- dissociation of gas-phase SiClI2⁺ into SiClI⁺ and I: ωB97M-V//ωB97X-D3(BJ) (remark: not checked against measurements) dissociation energy at 0 K 3.06 eV
- gas-phase dissociation ZnMeBr⁻ → ZnBr⁻ + CH3: ωB97M-V//ωB97X-D3(BJ) (remark: not checked against measurements) dissociation energy at 0 K 1.18 eV
- gas-phase dissociation SnCl3(OMe)⁻ → SnCl2(OMe)⁻ + Cl: ωB97M-V//ωB97X-D3(BJ) (remark: not checked against measurements) dissociation energy at 0 K 1.99 eV
- fragmentation pathway [TiI4]⁺ → TiI3 + [I]⁺ (gas phase): ωB97M-V//ωB97X-D3(BJ) (remark: not checked against measurements; unsure, as CCSD(T) disagrees; includes a large, rough spin-orbit shift) dissociation energy at 0 K 3.16 eV
- gas-phase dissociation SiHMe⁺ → SiH + CH3⁺: ωB97M-V//ωB97X-D3(BJ) (remark: not checked against measurements) dissociation energy at 0 K 4.63 eV
- gas-phase dissociation Ag(Me-amd)⁻ (rearranged) → Ag + Me-amd⁻, Me-amd: N,N'-dimethylacetamidinato: ωB97M-V//ωB97X-D3(BJ) (remark: not checked against measurements) dissociation energy at 0 K 1.16 eV
- dissociation of gaseous ZrCl3(NSi2H6)⁺ into isomerized ZrCl2(NSi2H6)⁺ and atomic Cl: ωB97M-V//ωB97X-D3(BJ) (remark: not checked against measurements) dissociation energy at 0 K 1.89 eV
- HfOBr2⁻(g) → HfBr2⁻(g) + O(g): ωB97M-V//ωB97X-D3(BJ) (remark: not checked against measurements) dissociation energy at 0 K 7.97 eV
- gas-phase dissociation RhMeCl2⁺ → RhCl2⁺ + CH3: ωB97M-V//ωB97X-D3(BJ) (remark: not checked against measurements; a ground state's spin is unsure) dissociation energy at 0 K 2.68 eV
- gas-phase dissociation InBr3(thf)⁺ → InBr3 + THF⁺, thf: tetrahydrofuran: ωB97M-V//ωB97X-D3(BJ) (remark: not checked against measurements) dissociation energy at 0 K 1.08 eV
- the gas-phase dissociation IrCl(CO)3⁺ → Ir(CO)3⁺ + Cl: ωB97M-V//ωB97X-D3(BJ) (remark: not checked against measurements) dissociation energy at 0 K 2.68 eV
- gas-phase dissociation InH(OMe)2⁻ → InH(OMe)⁻ + OCH3: ωB97M-V//ωB97X-D3(BJ) (remark: not checked against measurements) dissociation energy at 0 K 2.25 eV
- the gas-phase dissociation H2O2⁻ (rearranged) → OH⁻ + OH, parent molecule: hydrogen peroxide: ωB97M-V//ωB97X-D3(BJ) (remark: not checked against measurements) dissociation energy at 0 K 1.50 eV
- gas-phase dissociation InMe2F⁺ → InMe2⁺ + F: ωB97M-V//ωB97X-D3(BJ) (remark: not checked against measurements) dissociation energy at 0 K 1.94 eV
- dissociation of RuH⁺ into Ru and H⁺ in the gas phase: ωB97M-V//ωB97X-D3(BJ) (remark: not checked against measurements; a ground state's spin is unsure; an atom's spin-orbit lowering may be too small) dissociation energy at 0 K 7.96 eV
- gas-phase dissociation SnMe3(SiMe3)⁺ → SnMe2(SiMe3)⁺ + CH3: ωB97M-V//ωB97X-D3(BJ) (remark: not checked against measurements) dissociation energy at 0 K 1.23 eV
- gas-phase dissociation Mo(MeCp)(CO)2(NO)⁻ → Mo(MeCp)(CO)(NO)⁻ + CO: ωB97M-V//ωB97X-D3(BJ) (remark: not checked against measurements) dissociation energy at 0 K 1.38 eV
- gas-phase reaction SiHFCl2⁻ → SiFCl2 + H⁻: ωB97M-V//ωB97X-D3(BJ) (remark: not checked against measurements) dissociation energy at 0 K 3.51 eV
- gas-phase dissociation GaH(NMe3)⁺ → Ga(NMe3) + H⁺: ωB97M-V//ωB97X-D3(BJ) (remark: not checked against measurements) dissociation energy at 0 K 9.67 eV
- gas-phase reaction HfBr4⁻ → HfBr3 + Br⁻: ωB97M-V//ωB97X-D3(BJ) (remark: not checked against measurements) dissociation energy at 0 K 2.58 eV
- gas-phase dissociation WO2Me⁺ → W(O)Me⁺ + O: ωB97M-V//ωB97X-D3(BJ) (remark: not checked against measurements) dissociation energy at 0 K 6.17 eV
- the gas-phase dissociation RhCp(PMe3)⁻ → Rh(PMe3)⁻ + Cp: ωB97M-V//ωB97X-D3(BJ) (remark: not checked against measurements) dissociation energy at 0 K 3.62 eV
- gas-phase dissociation Co(OMe)2⁺ → Co(OMe) + OCH3⁺ (rearranged): ωB97M-V//ωB97X-D3(BJ) (remark: not checked against measurements; a ground state's spin is unsure; spin-contaminated) dissociation energy at 0 K 2.27 eV
- the gas-phase dissociation Co(MeCp)H⁻ → Co(MeCp) + H⁻: ωB97M-V//ωB97X-D3(BJ) (remark: not checked against measurements) dissociation energy at 0 K 3.29 eV
- splitting of Co(CO)2(NO)(OH2)⁺ in vacuum into neutral Co(CO)(NO)(OH2) and the CO cation: ωB97M-V//ωB97X-D3(BJ) (remark: not checked against measurements; spin-contaminated) dissociation energy at 0 K 8.51 eV
- the gas-phase dissociation Hf(NH3)⁺ → Hf⁺ + NH3: ωB97M-V//ωB97X-D3(BJ) (remark: not checked against measurements; spin-contaminated; an atom's spin-orbit lowering may be too small) dissociation energy at 0 K 1.79 eV
- the gas-phase dissociation ZnCl2(NCMe)⁺ → ZnCl(NCMe) + Cl⁺, NCMe: acetonitrile: ωB97M-V//ωB97X-D3(BJ) (remark: not checked against measurements) dissociation energy at 0 K 8.01 eV
- gas-phase dissociation Nb(NtBu)Cl⁺ → Nb(NtBu) + Cl⁺: ωB97M-V//ωB97X-D3(BJ) (remark: not checked against measurements) dissociation energy at 0 K 10.96 eV
- the gas-phase dissociation SnCl3Br⁻ → SnCl3⁻ + Br: ωB97M-V//ωB97X-D3(BJ) (remark: not checked against measurements) dissociation energy at 0 K 1.37 eV
- gas-phase fragmentation Zn(NCO)⁺ → NCO⁺ + Zn: ωB97M-V//ωB97X-D3(BJ) (remark: not checked against measurements) dissociation energy at 0 K 4.68 eV
- breakup of the gaseous La(NH2)⁺ ion into a singly charged lanthanum cation and neutral NH2: ωB97M-V//ωB97X-D3(BJ) (remark: not checked against measurements; an atom's spin-orbit lowering may be too small) dissociation energy at 0 K 4.29 eV
- gas-phase dissociation HfCp2Me2⁻ → HfCp2Me + CH3⁻: ωB97M-V//ωB97X-D3(BJ) (remark: not checked against measurements; more diffuse functions might bind the anion more; the ion is at best metastable) dissociation energy at 0 K 2.76 eV